Computed values

Compound	Space group	Case	Theory	Result
copper divanadate	Fdd2	(010)-oriented surface	r2SCAN	surface energy σ 0.52 J/m²
ReAlGe	P4/nmm	-	HSE06	calculated band gap 0.75 eV